Computed values

1. reaction Ru(dmpd)2* → Ru(CH3C(CH)CHC(CH2)CH3)(dmpd)* + H* on Ru(0001) precovered with 5.0 O per nm², 1.59 nm² cell, dmpd: 2,4-dimethylpentadienyl: harmonic transition-state theory on rev-vdW-DF2 (remark: this method missed its lab check on clean surfaces' barriers; may be too fast, as any rise to the separated fragments isn't counted) log10 of the forward rate coefficient in s⁻¹ at 200 °C 11.8, log10 of the forward rate coefficient in s⁻¹ at 300 °C 12.1, log10 of the forward rate coefficient in s⁻¹ at 400 °C 12.3
2. loss of H from Rh(acac)(CO)2* to give Rh(CH3C(O)CHC(CH2)O)(CO)2* and H* on Rh(211) precovered by O at 7.9 per nm², 1.78 nm² cell, acac: acetylacetonate: harmonic transition-state theory on rev-vdW-DF2 (remark: this method missed its lab check on clean surfaces' barriers; the surface itself rearranges; the layer rearranges into a higher form than its reference, and a lower one may exist; may be too fast, as any rise to the separated fragments isn't counted) log10 of the forward rate coefficient in s⁻¹ at 200 °C 3.3, log10 of the forward rate coefficient in s⁻¹ at 300 °C 4.8, log10 of the forward rate coefficient in s⁻¹ at 400 °C 5.9